Simulation summary

compound & symmetry & method & enthalpy of formation [eV atom⁻¹] \\
\hline
In$_2$MgPd$_3$ & P-3m1, No. 164 & PET-OMAD-S (machine-learned potential) & -0.6 \\